compound & space group & method & remark & result \\
\hline
B$_{2}$Al$_{2}$NAs$_{3}$ & C2, monoclinic & HISS & - & directionally averaged hole effective mass (harmonic mean) 0.288 m_e \\
SrCaMgAsP & Cmc21 & PBEsol & - & directionally averaged hole effective mass (harmonic mean) 0.329 m_e; G$_{VRH}$ 32.51 GPa; Young's modulus (Voigt–Reuss–Hill average) 79.24 GPa; Γ-point frequency of the computational cell's topmost phonon branch 309.5 cm^-1; energy of mixing ΔE$_{mix}$ (reference states: SrCaMgP$_{2}$ and SrCaMgAs$_{2}$, both in space group Cmc21) 1.802 meV/atom; ν$_{H}$ 0.219 \\
BNbO$_{4}$ & F$\bar{4}$3m, cubic & r2SCAN & doubtful & directionally averaged hole effective mass (harmonic mean) 2.077 m_e \\
Ba$_{2}$CdSb$_{2}$ & Cmc2$_{1}$, orthorhombic & rMGGAC & - & directionally averaged hole effective mass (harmonic mean) 0.349 m_e \\
La$_{2}$OS$_{2}$ & Ibam, orthorhombic & r2SCAN & - & directionally averaged hole effective mass (harmonic mean) 0.639 m_e \\
GaBP$_{2}$ & Cm, monoclinic & r2SCAN+D3(BJ) & - & directionally averaged hole effective mass (harmonic mean) 0.321 m_e; Γ-point frequency of the computational cell's topmost phonon branch 746.8 cm^-1; energy of mixing ΔE$_{mix}$ (reference states: GaP and BP, both in space group P63mc) 135.4 meV/atom \\
Ca2Sn4SeS5 & Cmmm & rev-vdW-DF2 & - & directionally averaged hole effective mass (harmonic mean) 0.233 m_e \\
Cs2TlInI4 & P2/m & LDA & doubtful & directionally averaged hole effective mass (harmonic mean) 0.984 m_e \\
In$_{2}$C$_{3}$N$_{6}$ & C2/m, monoclinic & optB88-vdW & doubtful & directionally averaged hole effective mass (harmonic mean) 2.725 m_e \\
CsK2AgO2 & I4/mmm & r2SCAN & - & directionally averaged hole effective mass (harmonic mean) 2.407 m_e \\
K2GaScO4 & P2/m & r2SCAN+rVV10 & doubtful & directionally averaged hole effective mass (harmonic mean) 1.087 m_e \\
Ag$_{3}$AlGa$_{2}$O$_{6}$ & C2/m, monoclinic & vdW-DF2 & doubtful & directionally averaged hole effective mass (harmonic mean) 1.291 m_e \\